amorphous SiO2 with 4.1 OH per nm², reaction [C6H4N3]* + HfCl4 → Cl* + [C6H4N3]HfCl3 at a full inhibitor layer of benzotriazole (bound by benzotriazole + OH* → C6H4N3* + H2O; 2.1 per nm²), 1.45 nm² cell by r²SCAN+rVV10 (remark: not checked against measurements; an unconfirmed saddle; one patch of a glass that a learned potential made; the slab has a lower form) → ΔE‡ relative to the separated reactants 0.42 eV, activation barrier from the adsorbed state 1.56 eV